Computed values

formula	symmetry	functional	remark	E_form [eV atom⁻¹]
hexagonal Rb6ICl5	P-62m, No. 189	DFT-HSE06	-	-1.97
orthorhombic ordered Mg0.25Zn0.75O	Cmmm, No. 65	DFT-r2SCAN	-	-1.93
ZnIn2SiO6	R3	MACE-MPA-0+D3(BJ) (machine-learned potential)	-	-2.04
trigonal La2AgIn3	P3m1, No. 156	WC	-	-0.55
tetragonal MoRh3Al2	P4/mmm, No. 123	DFT (LDA)	-	-0.78
orthorhombic MgScAlO4	Imma, No. 74	DFT-r2SCAN	-	-3.40
monoclinic Al4N3P	Pm, No. 6	rSCAN	doubtful: it includes the strain energy of another functional's geometry	-1.16
trigonal HfSnSe2Te2	P3m1, No. 156	r²SCAN+rVV10	-	-0.75
Ti2NbAu	Fm-3m	DFT-HSE06	-	-0.18
cubic BeHg3S4	P-43m, No. 215	DFT-HSE06	doubtful: it includes the strain energy of another functional's geometry	-0.40
orthorhombic CuInSb	Fmmm, No. 69	DFT-r2SCAN	-	0.14
hexagonal Y2Cu2Te	P-6m2, No. 187	DFT-HSE06	-	-0.78
trigonal SrSbAsO6	P312, No. 149	DFT-PBEsol	-	-1.94
tetragonal CdSn4S5	I4, No. 79	DFT-r2SCAN	-	-0.48
SrMgSe4	I222	DFT-PBEsol	-	-1.03
MgIn2Se2Te2	P1	DFT (LDA)	-	-0.57